Computed values

| Compound | Case | Method | Remark | ω_harm [cm⁻¹] | Harmonic wavenumber for a supercell of 64 lattice sites with single-k-point sampling [cm⁻¹] | Harmonic vibrational wavenumber after ¹²C → ¹³C isotopic substitution of the defect's C [cm⁻¹] | Harmonic vibrational frequency with the defect's ¹⁴N replaced by ¹⁵N [cm⁻¹] |
|---|---|---|---|---|---|---|---|
| Ge | C_Ge–N_Ge center, at the measured lattice, charge 0, C3v symmetry, local vibrational mode: the 3rd highest of 3 | r2SCAN | the cell may be too small | 325 | 328 | 315 | 325 |